With r2SCAN, we obtain for a neutral vacancy on the Ge sublattice (VGe) in ZrWGe (Pnma) (supercell of 24 atoms) a density of states within about 0.4 eV of the Fermi level of 0.432 states/eV per atom.
With r2SCAN, we obtain for Li₁₂Cu₃Se₂Br₁₃ (P1) (closely spaced dopants) a calculated widest gap near the Fermi level of 1.081 eV and a calculated gap between filled and empty levels of 0.943 eV.
Calculations on Pt₇Sn₃ (C2/m) with r2SCAN yield a density of states within about 0.2 eV of the Fermi level of 0.245 states/eV per atom.
With r2SCAN, we obtain for TiNb5Ta2C6 (Amm2) a volume of 12.4 Å³/atom.